Si4C (space group Imm2), neutral Si vacancy (site 5 of 5), 30-atom cell, C-rich
functional: OFR2
remark: doubtful: it includes the strain energy of another functional's geometry
E_form: 2.6 eV

Ba-Mg-Cu compound Ba2MgCu2 (space group P4/mbm), V(Ba)^{0}, 40-atom cell, from the pure elements
functional: r2SCAN
E_form: 1.5 eV

Sc-Fe-Zn compound ScFeZn4 (space group F-43m), Zn(Fe)^{0}, 24-atom cell, from the pure elements
functional: PBEsol
E_form: -0.1 eV

K4OBr2 (space group I4/mmm), neutral H interstitial, 35-atom cell, from the pure elements
functional: PBEsol
E_form: -0.1 eV

ordered Sb2S0.5Se0.5Te2 (space group R3m), S(Se)^{0}, 40-atom cell, from the pure elements
functional: r2SCAN+D3(BJ)
E_form: 0.0 eV

LaYIn6 (space group P-6m2), neutral In vacancy (site 1 of 2), 24-atom cell, from the pure elements
functional: HSE06
remark: doubtful: it includes the strain energy of another functional's geometry
E_form: 1.2 eV

Ta3MoS7Se (space group R3m), V(S)^{0} (site 4 of 7), 36-atom cell, from the pure elements
functional: r2SCAN+D3(BJ)
E_form: 3.0 eV

Ag-Ga-Al compound Ag3Ga2Al6 (space group R-3m), N(i)^{0}, 44-atom cell, from the pure elements
functional: r2SCAN
E_form: -1.5 eV

L21 ScAg2In, V(Ag)^{0}, 64-atom cell, from the pure elements
functional: SG4
remark: doubtful: it includes the strain energy of another functional's geometry
E_form: 0.9 eV

In3Al3PSb5 (space group P3m1), P(Al)^{0} (site 2 of 3), 36-atom cell, from the pure elements
functional: WC
E_form: 1.7 eV

Cu6InGa (space group P-6m2), neutral Ga-on-Cu antisite (site 2 of 2), 24-atom cell, from the pure elements
functional: r2SCAN
E_form: 0.1 eV

strontium digermanide (space group R-3m), V(Sr)^{0}, 24-atom cell, Ge-rich
functional: r2SCAN
remark: doubtful
E_form: 1.3 eV